Computed values

TaAu3 [Pmmn] by PBEsol => density of states within about 0.4 eV of the Fermi level 0.390 states/eV per atom, shear modulus (Hill average) 68.45 GPa, Young's modulus (Hill average) 184.9 GPa, Poisson's ratio (Hill average) 0.351, longitudinal speed of sound in a polycrystal 3.963 km/s, transverse speed of sound in a polycrystal 1.900 km/s
CuSn2Sb3 [Cm] by HSE06 => density of states within about 0.4 eV of the Fermi level 0.133 states/eV per atom
MoW3Rh8 [Pm, monoclinic] by PBEsol => density of states within about 0.4 eV of the Fermi level 0.740 states/eV per atom, energy relative to the Cm order -0.088 meV/atom
Ni3Ag6InSb [Cm, monoclinic], uniaxial [010] strain of +1% by SOGGA => density of states within about 0.4 eV of the Fermi level 0.544 states/eV per atom
Mg2NiGa3 [R-3m] by PBEsol => density of states within about 0.4 eV of the Fermi level 0.355 states/eV per atom, highest zone-centre vibration of the computed cell 285.9 cm⁻¹
CaLa3Pt2Si2 [P1, triclinic] by PBEsol => density of states within about 0.4 eV of the Fermi level 0.775 states/eV per atom, energy relative to the Pm order 2.473 meV/atom
SrRh2Si2 [I4/mmm] by AM05 => density of states within about 0.4 eV of the Fermi level 0.355 states/eV per atom
Si3C2Sn [P3m1, trigonal], pressurized to 4 GPa by PBEsol => density of states within about 0.4 eV of the Fermi level 0.158 states/eV per atom
Si4Ge7C5 [Pm, monoclinic] by SOGGA => density of states within about 0.4 eV of the Fermi level 0.212 states/eV per atom
Fe2Co2Cu5Au3 [Cm, monoclinic], under biaxial strain of -1% in the (001) plane by HSE06 => density of states within about 0.4 eV of the Fermi level 0.265 states/eV per atom, spin polarisation near the Fermi level -15.29 %, largest spin moment on one atom 3.248 μB
NbMoCu2Al4 [C2, monoclinic] by HSE06 => density of states within about 0.4 eV of the Fermi level 0.389 states/eV per atom
Ag12Ga3Au [Fmm2, orthorhombic] by r2SCAN (remark: doubtful: the average over energy may be far from the value at the Fermi level itself, and can even change the other way) => density of states within about 0.4 eV of the Fermi level 0.280 states/eV per atom
NiAgSn6 [P3] by LDA => density of states within about 0.4 eV of the Fermi level 0.458 states/eV per atom
Pb2CdSnS4 [I4/mmm] by r2SCAN => density of states within about 0.4 eV of the Fermi level 0.053 states/eV per atom, energy relative to the P4mm order 1.446 meV/atom
Hf2Zr2Pt3Au [Pmm2] by HSE06 => density of states within about 0.4 eV of the Fermi level 0.697 states/eV per atom
Ti4FeCo3 [I4/mmm, tetragonal], I4/mmm ordering, 42% unlike pairs by r2SCAN => density of states within about 0.4 eV of the Fermi level 0.555 states/eV per atom, spin polarisation near the Fermi level 60.48 %, largest spin moment on one atom 1.269 μB
Ti2NbAl9 [C2/m, monoclinic], under biaxial strain of +3% in the (001) plane by r2SCAN => density of states within about 0.4 eV of the Fermi level 0.328 states/eV per atom, energy relative to the unstrained cell 21.20 meV/atom, mean in-plane stress, positive in tension 6.986 GPa
Ta2IrAl3 [P6_3/mmc, hexagonal], pressurized to 4 GPa by PBEsol => density of states within about 0.4 eV of the Fermi level 0.512 states/eV per atom
Nb3Mo2Ru [Cmmm, orthorhombic], +1.5% (001) biaxial strain, out-of-plane dimension fixed by r2SCAN => density of states within about 0.4 eV of the Fermi level 0.559 states/eV per atom, energy relative to the unstrained cell 11.86 meV/atom, mean in-plane stress, positive in tension 7.896 GPa
LaGaBi2 [P6/mmm, hexagonal] by BEEF-vdW => density of states within about 0.4 eV of the Fermi level 0.324 states/eV per atom
Zr3SnSe6Te2 [P1, triclinic], pressurized to 1 GPa by rev-vdW-DF2 => density of states within about 0.4 eV of the Fermi level 0.302 states/eV per atom
Ti3ZrBi2P2 [P-6m2, hexagonal], pressurized to 10 GPa by HSE12s+SOC => density of states within about 0.4 eV of the Fermi level 0.331 states/eV per atom
Sc3Hf2TaIr6 [Cmmm, orthorhombic] by r2SCAN => density of states within about 0.4 eV of the Fermi level 0.603 states/eV per atom
Ca2MgTl4Al2 [P1, triclinic] by PBEsol => density of states within about 0.4 eV of the Fermi level 0.406 states/eV per atom, energy relative to the C2/m order 8.709 meV/atom